Computed values

Calculations on the (11-20) surface plane of trigonal RhSrO6I (P312) (10.4 Å thick) with BEEF-vdW yield an E_vac − E_VBM of 5.82 eV. With r²SCAN, we obtain for the (010) surface plane of monoclinic TlCsTeSe2 (C2/m) (10.7 Å thick) an E_vac − E_VBM of 4.01 eV. With vdW-DF3-opt2, we obtain for the (110) surface plane of tetragonal PtFeTi2Sb2 (I-42d) (8.5 Å thick) an E_vac − E_VBM of 4.60 eV. Calculations on the (11-20) surface plane of trigonal Hg2Cd2SSe3 (P3m1) (8.6 Å thick) with r²SCAN yield an E_vac − E_VBM of 5.95 eV.